Computed values

Fe2PdPtNi4 (Pm, no. 6) (2 + 2 superlattice) was studied in DFT (PBEsol), where its average bond length from Pd to its 12 closest atoms equals 2.596 angstrom and its average bond length from Pt to its 12 closest atoms equals 2.595 angstrom. CoPdNi2Ge2Si2 (Pmm2) (1 + 1 superlattice) was studied in r2SCAN meta-GGA, where its average bond length from Pd to its 12 closest atoms equals 2.725 angstrom.